DFT-r2SCAN gives Ir<sub>2</sub>Ni<sub>8</sub>Mo [P-1] a principal EFG component V<sub>zz</sub> at the Ir site of -5.41 ×10²¹ V/m² and a η<sub>Q</sub>(Ir) of 0.54.
r2SCAN with HSE06 band edges predicts that a Gd<sub>In</sub> center in GaInZnO<sub>4</sub> [R3m] (in the growth that favours it most) (remark: further charges may be stable) has a ΔH<sub>f</sub> (E<sub>F</sub> = E<sub>VBM</sub> + E<sub>g</sub>/2) of 0.69 eV.
r2SCAN+SOC gives Y₃MnCo₈ [#160] a MAE per unit volume of 0.30 MJ/m³, an anisotropy energy E<sub>ani</sub> of 0.037 meV per magnetic atom, a μ₀H_a of 0.78 T, a dimensionless magnetic hardness (κ) of 0.64 and an upper bound on (BH)_max of 181 kJ/m³.
DFT-r2SCAN predicts that ScAuS<sub>2</sub> [R3m] has a principal EFG component V<sub>zz</sub> at the Au site of -22.4 ×10²¹ V/m², a η<sub>Q</sub>(Au) of 0.00, a magnitude of the Au quadrupole coupling constant of 296 MHz and a highest nuclear quadrupole resonance frequency of gold of 148 MHz.
DFT-r2SCAN predicts that recoil-free γ-ray resonance absorption by gold-197 in GaZrAu<sub>2</sub> [I4/mmm] has an electric quadrupole splitting at the gold nucleus of -0.13 mm/s, a principal EFG component V<sub>zz</sub> at the Au site of -1.27 ×10²¹ V/m² and a η<sub>Q</sub>(Au) of 0.00.
HSE06+SOC gives n-type conduction in 19H-SiC a maximum PF/τ at room temperature of 6.3 ×10¹⁰ W/(m K² s), a maximum PF/τ at 600 K of 18 ×10¹⁰ W/(m K² s) and a maximum PF/τ at 900 K of 33 ×10¹⁰ W/(m K² s).
DFT-r2SCAN gives KYBeF6 [P21/m] (at 300 K) a grain-interior phonon thermal conductivity parallel to b at 100 nm grain size of 1.7 W m⁻¹ K⁻¹ and a lattice thermal conductivity along the c axis within a single 100 nm grain of 1.1 W m⁻¹ K⁻¹.
DFT-r2SCAN predicts that Cr<sub>2</sub>C<sub>3</sub>N<sub>6</sub> [R-3c] (at 300 K) has a frequency ω at which the normalized cumulative κ<sub>L</sub> reaches 50% of 95 cm^-1 and a frequency ω at which the normalized cumulative κ<sub>L</sub> reaches 90% of 206 cm^-1.